- pristine (100) surface of TiN, reaction AlHMe2 → C2H6Al* + H* (by C-H scission, on the surface's metal atoms; AlHMe2 = hydridodimethylaluminium) at a full inhibitor layer of butanethiol (bound by BuSH → C4H9S* + ½ H2; 5.6 per nm²), less one molecule per cell,, 1.78 nm² periodic slab, gas held at 10 Pa: transition-state theory on rev-vdW-DF2//r2SCAN+rVV10 (remark: not checked against measurements; from a constrained structure, not a true saddle; other bonds change too; the inhibitors move aside, over an unknown barrier; the reference layer relaxed to a lower form; with estimated vibrations) log10 of the reverse rate constant in s⁻¹ (250 °C) 12.2
- clean (0001) surface of ruthenium, reaction C6H18NSi2* + H2 → SiMe3(NHSiMe3) + H* at a full inhibitor layer of hexamethyldisilazane (bound by SiMe3(NHSiMe3) → Si2C6H18N* + ½ H2; 1.9 per nm²), 1.57 nm² periodic slab, gas held at 10 Pa: transition-state theory on r2SCAN+rVV10 (remark: this method missed its lab check on layers' densities and losses; a barrierless path may exist; a higher saddle may lie on the way) log10 of the reverse rate constant in s⁻¹ (250 °C) 7.6, log10 of the reaction probability per collision (250 °C) -3.3
- amorphous MoO₃ slab with a surface OH density of 4.1 per nm², modeling the native oxide on molybdenum, reaction [C4H9O3P]H* + Ru(EtCp)2 → [C4H9O3P]Ru(EtCp)* + EtCpH (Ru(EtCp)2 = bis(ethylcyclopentadienyl)ruthenium) at a full inhibitor layer of butylphosphonic acid (bound by BuPO3H2 + OH* → PC4H10O3* + H2O; 3.4 per nm²), 1.46 nm² periodic slab, gas held at 10 Pa: transition-state theory on optB88-vdW//r2SCAN+rVV10 (remark: not checked against measurements; a structure isn't fully relaxed; its electronic state is in doubt; may be too low, as electrons probably enter the slab's coarsely sampled conduction band; one patch of a glass that a learned potential made; with estimated vibrations) log10 of the reverse rate constant in s⁻¹ (250 °C) 3.4, Arrhenius activation energy of desorption of the gaseous product (250 °C) 1.60 eV, log10 of the rate constant of desorption of the gaseous product in s⁻¹ (250 °C) 2.9
- bare C54-TiSi2(001), reaction C5H13O2Si* → C3H7* + C2H6O2Si* at a full inhibitor layer of trimethoxy(propyl)silane (bound by Si(nPr)(OMe)3 → SiC5H13O2* + CH3O*; 1.3 per nm²), 1.57 nm² cell: transition-state theory on r2SCAN+rVV10 (remark: this method missed its lab check on layers' densities and losses; other bonds change too; the products may lie far above their lowest places; the slab has a lower form; with estimated vibrations) log10 of the reverse rate constant in s⁻¹ (250 °C) 3.9
- clean (110) surface of tungsten, reaction MoCp2H2 → MoH(C5H5)2* + H* (MoCp2H2 = bis(cyclopentadienyl)dihydridomolybdenum) at a full inhibitor layer of aniline (bound by aniline → C6H6N* + ½ H2; 2.7 per nm²), less one molecule per cell,, 1.48 nm² periodic slab, gas held at 10 Pa: transition-state theory on optB88-vdW//r2SCAN+rVV10 (remark: not checked against measurements; from a constrained structure, not a true saddle; other bonds change too; with estimated vibrations) log10 of the reverse rate constant in s⁻¹ (250 °C) 9.3
- clean (111) surface of copper, reaction HfCp(NMe2)3 → C11H22HfN3* + H* (by C-H scission; HfCp(NMe2)3 = (cyclopentadienyl)tris(dimethylamido)hafnium) at a full inhibitor layer of butanoic acid (bound by nPrCOOH → C4H7O2* + ½ H2; 6.1 per nm²), less one molecule per cell,, 1.48 nm² periodic slab, gas held at 10 Pa: transition-state theory on rev-vdW-DF2//r2SCAN+rVV10 (remark: not checked against measurements; a higher saddle may lie on the way; a product has no bond to the surface, and might desorb; an unconfirmed saddle; the inhibitors move aside, over an unknown barrier; with estimated vibrations) log10 of the reverse rate constant in s⁻¹ (250 °C) -2.4
- amorphous HfO2 with 6.7 OH per nm², reaction [C4H9S]* + LaCp3 → C5H5* + [C4H9S]La(C5H5)2* (LaCp3 = tris(cyclopentadienyl)lanthanum) at a full inhibitor layer of butanethiol (bound by BuSH + OH* → C4H9S* + H2O; 3.3 per nm²), 1.19 nm² cell, gas at 10 Pa: transition-state theory on r2SCAN+rVV10 (remark: not checked against measurements; an unconfirmed saddle; in the adsorbed product the ligand only bridges to the surface; one patch of a glass that a learned potential made; with estimated vibrations) log10 of the reverse rate constant in s⁻¹ (250 °C) 7.3
- 2×1-reconstructed Si(100) with both atoms of each dimer terminated by one Cl apiece, reaction Cl* + HfCp(NMe2)3 → NMe2* + Hf(C5H5)Cl(NMe2)2 (HfCp(NMe2)3 = (cyclopentadienyl)tris(dimethylamido)hafnium), 1.18 nm² periodic slab, gas held at 10 Pa: transition-state theory on HSE06-D3(BJ)//r2SCAN+rVV10 (remark: r2SCAN+rVV10 missed its lab check on sticking probabilities; a lower path may exist) log10 of the reverse rate constant in s⁻¹ (250 °C) -8.5, log10 of the reaction probability per collision (250 °C) -15.7
- clean (110) surface of molybdenum, reaction C5H14NSi* → CH2* + C4H12NSi* at a full inhibitor layer of (dimethylamino)trimethylsilane (bound by SiMe3(NMe2) → SiC5H14N* + ½ H2; 2.0 per nm²), surface cell area 1.54 nm²: transition-state theory on rev-vdW-DF2//r2SCAN+rVV10 (remark: r2SCAN+rVV10 missed its lab check on layers' densities and losses; the products may lie far above their lowest places; with estimated vibrations) log10 of the reverse rate constant in s⁻¹ (250 °C) 8.0
- hydroxylated monoclinic ZrO2(-111), with 4.5 bridging OH per nm², carrying the product of Ru(C6H6)(chd) → Ru(C6H6)* + chd, reaction Ru(C6H6)* + H2 → RuH(C6H6·H)*, 1.33 nm² cell, gas at 10 Pa: transition-state theory on HSE06-D3(BJ)//r2SCAN+rVV10 (remark: not checked against measurements; a lower path may exist; the path runs on past a lower product; with estimated vibrations) log10 of the reverse rate constant in s⁻¹ (250 °C) 8.3
- amorphous Al₂O₃ with 7.2 OH/nm², reaction O-H* + WCl5 → O-WCl4* + HCl at a full inhibitor layer of acetylacetone (enol) (bound by Hacac + OH* → C5H7O2* + H2O; 3.6 per nm²), less one molecule per cell,, 1.11 nm² periodic slab, gas held at 10 Pa: transition-state theory on r2SCAN+rVV10 (remark: not checked against measurements; a product has no bond to the surface, and might desorb; a surface atom is drawn up, over an unknown barrier; from a constrained structure, not a true saddle; one patch of a glass that a learned potential made; the slab has a lower form; the top may be a constrained point on the way into the layer; with estimated vibrations) log10 of the reverse rate constant in s⁻¹ (400 °C) 5.2
- amorphous SiO₂ with 4.1 OH/nm², reaction O-H* + Cu(hfac)2 → O-Cu(hfac)* + Hhfac (Cu(hfac)2 = bis(hexafluoroacetylacetonato)copper) at a full inhibitor layer of (dimethylamino)trimethylsilane (bound by SiMe3(NMe2) + H* → SiC3H9* + C2H7N; 2.8 per nm²), 1.45 nm² periodic slab, gas held at 10 Pa: transition-state theory on r2SCAN+rVV10 (remark: not checked against measurements; one patch of a glass that a learned potential made; the slab has a lower form; with estimated vibrations) log10 of the reverse rate constant in s⁻¹ (250 °C) 11.6, log10 of the reaction probability per collision (250 °C) -19.0
- β-Si₃N₄(0001) surface with 6.0 Cl atoms and 6.0 NH groups per nm², reaction HfCl4 → HfCl4 (which only trades Cl with the surface, and is left with no bond to it), 1.50 nm² periodic slab, gas held at 10 Pa: transition-state theory on optB88-vdW//r2SCAN+rVV10 (remark: r2SCAN+rVV10 missed its lab check on sticking probabilities; a product has no bond to the surface, and might desorb) log10 of the reverse rate constant in s⁻¹ (250 °C) -3.1